compound & system & theory & remark & binding energy per atom against isolated adatoms (positive if bound) [eV] & binding energy per atom against free atoms (positive if bound) [eV] & energy to split into adsorbed clusters of 2 and 2 atoms [eV] \\
\hline
cluster of 4 Cu atoms on Si(110) terminated by a single H on each top Si atom & lowest form found, unreacted with the surface & HSE06+D3(BJ)//r2SCAN+rVV10 & the same calculation in r2SCAN+rVV10 missed its lab check; rests on an intact structure that is metastable against reacting with the surface & 0.73 & 2.02 & 1.53 \\